DFT results

the aqueous conversion of [Pb(NH3)4(H2O)]²⁺ (roughly square pyramidal, singlet) to [Pb(NH3)4]²⁺ (seesaw, singlet) (balanced by liquid water) was studied in r2SCAN-D4/SMD//B3LYP-D4 with no outer waters (remark: not checked against measurements), where its standard Gibbs energy difference (products − reactants) at 25 °C equals -5.8 kJ/mol.